DFT results

Lu8Al7SbO24 in P-1, No. 2 was studied in r²SCAN, where its net spin moment equals 0.00 μ_B/atom.
Na2HfGeO5 in Cmc2_1, No. 36 was studied in r2SCAN+rVV10, where its net spin moment equals 0.00 μ_B/atom.
La2HfTaO7F in P-1, No. 2 was studied in HSE, where its net spin moment equals 0.00 μ_B/atom.
Pd2Ga2Al in P-3m1, No. 164 was studied in r²SCAN, where its net spin moment equals 0.00 μ_B/atom.
Within r²SCAN, ZnSi2N2 in Cmc21 is found to have a net spin moment of 0.00 μ_B/atom.
Within r2SCAN+rVV10, RbKAgSeCl in P4/nmm, No. 129 is found to have a net spin moment of 0.00 μ_B/atom.
Within HSE, AgAu3Sc4O8 in P6_3/mmc, No. 194 is found to have a net spin moment of 0.00 μ_B/atom.
Within r²SCAN, Sn3VMo3SbO16 in Pm, No. 6 is found to have a net spin moment of 0.00 μ_B/atom.
Within r²SCAN, V2B in I4/mcm is found to have a net spin moment of 0.00 μ_B/atom.
Within r²SCAN, Ca3Lu2Ge3O12 garnet is found to have a net spin moment of 0.00 μ_B/atom.
ScNi6Si4 in P-6m2, No. 187 was studied in r²SCAN, where its net spin moment equals 0.00 μ_B/atom.
ScZrRe3Al in P6_3mc, No. 186 was studied in GGA-PBEsol, where its net spin moment equals 0.00 μ_B/atom.
Within r²SCAN, linnaeite (tricobalt tetrasulfide) is found to have a net spin moment of 0.00 μ_B/atom.
RuTa4Te4 in P4/mcc was studied in r²SCAN (remark: the magnetic order is undecided), where its net spin moment equals 0.00 μ_B/atom.
Within r²SCAN, ordered In0.5Al0.5As in P-4m2, No. 115 is found to have a net spin moment of 0.00 μ_B/atom.
La2PtO4 in I4/mmm, No. 139 was studied in r²SCAN, where its net spin moment equals 0.00 μ_B/atom.